## ligand-exchange reaction TaI5 + Al(N(CH3)2)3 → Ta(N(CH3)2)I4 + Al(N(CH3)2)2I in the gas phase
ωB97X-D3(BJ) results
first reactant's reacting Ta–I bond length: 2.61 Å
Mayer bond order of the reacting Ta-I bond in the first reactant: 1.26
Hirshfeld charge of Ta in the first reactant: 0.34 e
second reactant's reacting Al–N bond length: 1.78 Å
MBO of the reacting Al–N bond in reactant 2: 1.11
Hirshfeld charge on Al in the second reactant: 0.58 e